Calculated properties

SnO2 in non-crystalline form, reaction Sn-O + H2O → Sn-OH + H-O of one molecule with one Sn-O bond, in the product, at one 1.97 Å Sn–O bond picked for a low product, with the attacked Sn bonded to 5 O, and the leaving O to 2 Sn at 142° to the bond | r2SCAN+rVV10 (remark: a learned potential made the glass; other bonds change too; the attacked bond doesn't fully break) | Bader charge of the attacked Sn: 2.58 e | Bader charge of the leaving O: -1.31 e | Bader charge of the molecule's O: -1.31 e | Bader charge of the transferred H: 0.65 e